{"formula": "AgAuTe2", "sg": "C2/m", "xc": "r²SCAN+SOC", "N(E) within ~0.2 eV of EF [states/eV per atom]": 0.226, "mean carrier speed at the Fermi energy [10⁵ m/s]": 5.221}
{"formula": "Cs2PbSb2", "sg": "Ibam", "xc": "vdW-DF-C09", "lowest optical phonon frequency at Γ (imaginary shown as negative) [cm^-1]": 33.27}
{"formula": "Mo5Al", "sg": "Cmmm", "xc": "HSE06", "remark": "doubtful: it includes the strain energy of another functional's geometry", "enthalpy of formation [eV atom⁻¹]": 0.01}
{"formula": "LaCl2I", "sg": "R-3m", "xc": "HSE06+D3(BJ)", "enthalpy of formation [eV atom⁻¹]": -2.43}
{"formula": "Rb2AsF5", "sg": "I4mm", "xc": "LDA", "single-crystal elastic constant C33 [GPa]": 37.92, "single-crystal elastic constant C44 [GPa]": 10.01, "Poisson's ratio νH in the Hill approximation": 0.324, "polycrystalline longitudinal sound velocity [km s⁻¹]": 3.048, "polycrystalline transverse sound velocity [km s⁻¹]": 1.554, "Debye temperature ΘD from the average sound velocity [K]": 200.0}
{"formula": "TaPt3", "sg": "Pm-3m", "xc": "r2SCAN", "lowest optical phonon frequency at Γ (imaginary shown as negative) [cm^-1]": 98.24}
{"formula": "MgCaO2", "sg": "R-3m", "xc": "r2SCAN", "calculated bandgap energy [eV]": 5.00}
{"formula": "NbRuMo2", "sg": "F-43m", "xc": "LAK", "volume per atom [Å³ per atom]": 16.4}
{"formula": "TiSi2C3", "sg": "I-4m2", "case": "+0.75% [001] uniaxial strain", "xc": "HSE06", "calculated minimum direct energy gap [eV]": 1.699}
{"formula": "cobalt phosphoselenide", "sg": "Pmn2_1", "xc": "LDA", "volume per atom [Å³ per atom]": 14.3}
{"formula": "Nb2Zr4B3C", "sg": "C2", "xc": "PBEsol", "Debye temperature ΘD from the average sound velocity [K]": 405.8}
{"formula": "TaRh2B4", "sg": "Immm", "case": "+1.5% axial strain along [001] at fixed cross-section", "xc": "SOGGA11", "N(E) within ~0.2 eV of EF [states/eV per atom]": 0.234, "total energy per atom referenced to zero strain [meV/atom]": 3.049, "tension-positive uniaxial stress [GPa]": 6.899}
{"formula": "B2PAs", "sg": "P-4m2", "case": "at a pressure of 4 GPa", "xc": "PBEsol", "remark": "doubtful", "static k value": 9.8}
{"formula": "Y2HfIn2", "sg": "Immm", "xc": "HSEsol", "calculated bandgap energy [eV]": 0.00}
{"formula": "Ba2O", "sg": "P4/nmm", "xc": "PBEsol", "remark": "doubtful", "a-axis length [Å]": 5.054, "average nearest-neighbor distance [Å]": 2.497}
{"formula": "ordered Ge0.25Si0.75C", "sg": "P-4m2", "xc": "r2SCAN", "volume per atom [Å³ per atom]": 10.7}
{"formula": "SiGeO4", "sg": "Cc", "case": "+0.8% biaxial strain in the (001) plane", "xc": "r2SCAN", "remark": "without LO-TO splitting", "top zone-centre optical mode [cm^-1]": 1119}
{"formula": "O1-nickel dioxide", "xc": "HSE06+D3(BJ)", "calculated minimum direct energy gap [eV]": 2.579}
{"formula": "LaSnSbSe6", "sg": "P312", "xc": "MACE-MPA-0 (machine-learned potential)", "single-crystal elastic constant C44 [GPa]": 14.08, "Poisson's ratio νH in the Hill approximation": 0.410, "polycrystalline longitudinal sound velocity [km s⁻¹]": 3.327, "polycrystalline transverse sound velocity [km s⁻¹]": 1.300, "Debye temperature ΘD from the average sound velocity [K]": 142.1}
{"formula": "Pt2AgAu", "sg": "P2/m", "case": "+2% biaxial strain in the (001) plane, other dimensions held", "xc": "SOGGA", "lowest optical phonon frequency at Γ (imaginary shown as negative) [cm^-1]": 72.73}
{"formula": "SnVTe4", "sg": "P-6m2", "xc": "HSE06", "total magnetic moment per atom [μ_B/atom]": 0.17}
{"formula": "antiperovskite Y3SnC", "xc": "PET-OMAD-S (machine-learned potential)", "G_VRH [GPa]": 66.01, "VRH Young's modulus [GPa]": 157.3, "single-crystal elastic constant C11 [GPa]": 190.0, "single-crystal elastic constant C12 [GPa]": 32.47, "single-crystal elastic constant C44 [GPa]": 58.64, "Poisson's ratio νH in the Hill approximation": 0.192}
{"formula": "Ca3Sn2PbTe6", "sg": "C2/m", "case": "(001)-plane biaxial strain: +1%, cell clamped out of plane", "xc": "PBEsol", "total energy per atom referenced to zero strain [meV/atom]": 2.101, "mean in-plane stress (negative in compression) [GPa]": 1.036}
{"formula": "CaMg2P2", "sg": "P-3m1", "xc": "LDA", "calculated bandgap energy [eV]": 1.19}
{"formula": "ZrSn3S7Se", "sg": "R3m", "xc": "r2SCAN", "me* [mₑ]": 0.44}
{"formula": "Ba2MgS2Br2", "sg": "I4/mmm", "xc": "PBEsol", "volume per atom [Å³ per atom]": 28.3}
{"formula": "Ta2W2CN3", "sg": "Pm", "xc": "r2SCAN", "volume per atom [Å³ per atom]": 10.5}
{"formula": "zinc selenide", "observed": "thermal conductivity = 19 W/(m K) (sphalerite)", "xc": "PBEsol", "average lattice thermal conductivity at 300 K [W m⁻¹ K⁻¹]": 20.15, "Tr(κL)/3 at 300 K with zero isotopic mass variance [W m⁻¹ K⁻¹]": 21.21}
{"formula": "tetragonal strontium molybdate", "case": "ε_biax = +1.5% in the (100) plane", "observed": "unstrained SrMoO4 (I41/a): refractive index = 1.91 (at 589 nm)", "xc": "r2SCAN", "lowest optical phonon frequency at Γ (imaginary shown as negative) [cm^-1]": 94.27, "mean high-frequency relative permittivity": 3.417, "long-wavelength index of refraction (isotropic average)": 1.849}
{"formula": "SrMgZnGa2", "sg": "I-4m2", "xc": "rev-vdW-DF2", "volume per atom [Å³ per atom]": 22.0}
{"formula": "RbLi2Sb", "sg": "R3m", "xc": "PBEsol", "enthalpy of formation [eV atom⁻¹]": -0.54}
{"formula": "Rb2K2CdP2", "sg": "R-3m", "xc": "PBEsol", "remark": "doubtful", "static k value": 8.9}